Computed values

compound	symmetry	method	layer exfoliation energy [meV/Å²]
Al2SeS2	P3m1	r²SCAN+rVV10	24.0